DFT results

When interstitial Pd in PdSi (space group Pnma) is calculated with r²SCAN (remark: not checked against measurements), the migration volume along c is -0.6 Å^3, the Vineyard prefactor of the jump rate, c-axis hop is 34 THz and the magnitude of the imaginary frequency at the saddle point along c is 1.9 THz.
We ran RPBE//rev-vdW-DF2 on PF3* → PF2* + F* on Al/Rh-terminated RhAl(110) (remark: not checked against measurements) and found that its ΔE of reaction with adsorbates at infinite separation is -0.15 eV.
We ran r2SCAN+rVV10 on the reaction N-H* + N-Hf(NMe2)3* → (N)2Hf(NMe2)2* + HNMe2 (later ligand exchange; following N-H* + Hf(NMe2)4 → N-Hf(NMe2)3* + HNMe2; the grafted Hf is bonded to one NH and one NH2 of the surface) on β-Si3N4(0001) with 6.0 NH2 and 6.0 NH per nm² (1.50 nm² cell) and found that its net Bader charge of the reacting H atom at the saddle point is 0.48 e and its net Bader charge of the reacting Hf atom at the saddle point is 2.50 e.
When atomic O adsorbed on hydroxylated MgO(111), with 13.1 bridging OH per nm² (coverage 1.09 per nm², reacted: O2H (with OH from the surface, on Mg)) is calculated with ωB97M-V//r2SCAN+rVV10 (remark: not checked against measurements; other products may be lower), the reactive adsorption energy relative to the gas-phase molecule (negative = exothermic) is -1.88 eV.